Simulation summary

At the HSE06, with r2SCAN's spin-orbit correction level, La2 Mo3 O12 (space group C2/c, #15) shows a calculated photodiode band gap of 5.26 eV.
At the r2SCAN level, NbWC2 (space group Pmm2) (remark: the magnetic order is undecided) shows a largest atom-resolved magnetic moment of 0.07 μ_B, a μ0M of 0.08 T, an abs((N_↑ − N_↓)/(N_↑ + N_↓)) at EF of 15 % and an E(lowest non-FM order) − E(FM) of 1.3 meV per magnetic atom.
At the r2SCANh level, Ca6 Ge1 O8 (space group Fm-3m, #225) shows an average volume per atom of 13.8 Å^3/atom.
At the r2SCAN level, Ba1 K3 Si8 (space group P6/mmm, #191) shows a minimum plasma frequency over polarization directions of 1.80 eV, an Ep,mid/Ep,max of the three principal plasma energies of 1, a fraction of incident solar radiation absorbed by a flat surface of 52 %, a visible light transmission (VLT) at 10 nm film thickness of 80 %, a negative of the ratio of the real to the imaginary part of the permittivity at 633 nm of 0.00 and a spectral reflectance at 633 nm of 28 %.
According to Meep, on r2SCAN with the gap of HSE06, LiCaSb (space group Pnma) has a wire-grid polarizer extinction ratio at 365 nm of 47.1 dB and a wire-grid transmittance T at λ = 365 nm of 61 %.
According to r2SCAN+U, Fe5 O6 (space group P21, #4) has a net magnetization of 0.36 μB/atom.
At the G0W0@r2SCAN (with r2SCAN's spin-orbit coupling added) level, Br7 I3 Li2 O8 W4 (space group P-1, #2) shows a calculated Eg^dir (G0W0+SOC) of 1.47 eV and a calculated ΔEg (direct minus fundamental, SOC-corrected G0W0) of 0.00 eV.
At the r2SCAN level, C6 Hf5 V1 (space group C2/m, #12) shows an average volume per atom of 11.9 Å^3/atom.